Computed values

Q: What does transition-state theory on r2SCAN+rVV10 give for the reaction Ge-Se + HF → Ge-F + H-Se of one molecule with one Ge-Se bond in amorphous GeSe (at one 2.37 Å bond picked as typical, with the attacked Ge bonded to 2 Se and 2 Ge, and the leaving Se to 2 Ge at an angle of 107° to the bond) (remark: not checked against measurements; a learned potential made the glass; other bonds change too; no tunnelling or back reaction)?
A: The log₁₀(k0/s⁻¹) at 900 °C, with the zero-point term absorbed into the prefactor k0 is 12.7.

Task: estimate the transition-state theory on r2SCAN+rVV10 result for the reaction Si-O + HCl → Si-Cl + H-O of one molecule with one Si-O bond in normal-density amorphous SiO2 generated by bond switching (scission of a representative 1.61 Å bond, with 4 O around the attacked silicon and 2 Si subtending 146° at the leaving oxygen) (remark: not checked against measurements; the glass is a bond-switching model; the attacked bond doesn't fully break; no tunnelling or back reaction).
Answer: log₁₀(k0/s⁻¹) at 900 °C, with the zero-point term absorbed into the prefactor k0 12.3

Q: What does transition-state theory on r2SCAN+rVV10 give for the reaction Si-O + H2 → Si-H + H-O of one molecule with one Si-O bond in La2Si2O7 glass (single site picked for low TS energy, d(Si–O) = 1.59 Å, attacked Si coordination 4 O, leaving O coordination 1 Si + 2 La, angles to the bond at that O = 94°, 114°) (remark: not checked against measurements; a learned potential made the glass; other bonds change too; the attacked bond doesn't fully break; no tunnelling or back reaction)?
A: The log₁₀(k0/s⁻¹) at 25 °C, with the zero-point term absorbed into the prefactor k0 is 11.7, the log₁₀(k0/s⁻¹) at 400 °C, with the zero-point term absorbed into the prefactor k0 is 11.8 and the log₁₀(k0/s⁻¹) at 900 °C, with the zero-point term absorbed into the prefactor k0 is 11.7.

Q: What does transition-state theory on r2SCAN+rVV10 give for the reaction Hf-O + H2S → Hf-SH + H-O of one molecule with one Hf-O bond in amorphous HfSiO4 (at one 2.07 Å bond picked as typical, with the attacked Hf bonded to 6 O, and the leaving O to 1 Si and 2 Hf at angles of 100° and 141° to the bond) (remark: not checked against measurements; a learned potential made the glass; the attacked bond doesn't fully break; no tunnelling or back reaction)?
A: The log₁₀(k0/s⁻¹) at 25 °C, with the zero-point term absorbed into the prefactor k0 is 14.4, the log₁₀(k0/s⁻¹) at 400 °C, with the zero-point term absorbed into the prefactor k0 is 13.5 and the log₁₀(k0/s⁻¹) at 900 °C, with the zero-point term absorbed into the prefactor k0 is 13.3.

Q: What does transition-state theory on r2SCAN+rVV10 give for the reaction Y-O + NH3 → Y-NH2 + H-O of one molecule with one Y-O bond in Y2Si2O7 glass (selected Y–O bond, r = 2.26 Å, low TS and product energy, Y (attacked) bound to 8 O, O (leaving) bound to 1 Si and 2 Y at 98° and 141° to the bond) (remark: not checked against measurements; a learned potential made the glass; other bonds change too; the attacked bond doesn't fully break; no tunnelling or back reaction)?
A: The log₁₀(k0/s⁻¹) at 25 °C, with the zero-point term absorbed into the prefactor k0 is 13.8, the log₁₀(k0/s⁻¹) at 400 °C, with the zero-point term absorbed into the prefactor k0 is 13.3 and the log₁₀(k0/s⁻¹) at 900 °C, with the zero-point term absorbed into the prefactor k0 is 13.2.

Q: What does transition-state theory on r2SCAN+rVV10 give for the reaction Nb-O + NH3 → Nb-NH2 + H-O of one molecule with one Nb-O bond in amorphous Nb2O5 (at one 1.84 Å bond picked for a low transition state, with the attacked Nb bonded to 5 O, and the leaving O to 2 Nb at an angle of 132° to the bond) (remark: not checked against measurements; a learned potential made the glass; other bonds change too; no tunnelling or back reaction)?
A: The log₁₀(k0/s⁻¹) at 25 °C, with the zero-point term absorbed into the prefactor k0 is 15.0, the log₁₀(k0/s⁻¹) at 400 °C, with the zero-point term absorbed into the prefactor k0 is 13.7 and the log₁₀(k0/s⁻¹) at 900 °C, with the zero-point term absorbed into the prefactor k0 is 13.3.

Task: estimate the transition-state theory on r2SCAN+rVV10 result for the reaction Sn-O + H2O → Sn-OH + H-O of one molecule with one Sn-O bond in SnO2 glass (single typical site: bond length 2.04 Å, Sn under attack with 7 O neighbors, departing O with 3 Sn neighbors and angles to the bond of 109° and 133°) (remark: not checked against measurements; a learned potential made the glass; other bonds change too; includes the molecule's move from another atom, where it may react more easily; rough, as the saddle's unstable mode wasn't resolved; no tunnelling or back reaction).
Answer: log₁₀(k0/s⁻¹) at 25 °C, with the zero-point term absorbed into the prefactor k0 13.4, log₁₀(k0/s⁻¹) at 400 °C, with the zero-point term absorbed into the prefactor k0 13.1 and log₁₀(k0/s⁻¹) at 900 °C, with the zero-point term absorbed into the prefactor k0 13.0

Task: estimate the transition-state theory on r2SCAN+rVV10 result for the reaction Si-Si + HCl → Si-Cl + H-Si of one molecule with one Si-Si bond in non-crystalline SiOₓ of composition x = 1.5 (Si44O66 cell) (attack on Si bonded to 3 O and 1 Si at one representative 2.33 Å bond, displacing Si bonded to 1 O and 3 Si at 104°, 108° and 114° to the breaking bond) (remark: not checked against measurements; the glass is a bond-switching model; other bonds change too; no tunnelling or back reaction).
Answer: log₁₀(k0/s⁻¹) at 25 °C, with the zero-point term absorbed into the prefactor k0 12.3, log10 of the rate constant in s⁻¹ from the pre-reaction complex at 400 °C -1.3, log10 per-bond rate (s⁻¹, equilibrated with 1 bar of gas, 400 °C) -6.3, log₁₀(k0/s⁻¹) at 400 °C, with the zero-point term absorbed into the prefactor k0 11.9, log10 of the rate constant in s⁻¹ from the pre-reaction complex at 900 °C 4.1 and log10 per-bond rate (s⁻¹, equilibrated with 1 bar of gas, 900 °C) -1.2